crystal	functional	remark	electronic dielectric constant	zero-frequency dielectric constant
amorphous Si17Se83	r2SCAN+rVV10	a learned potential made the glass	5.74	7.03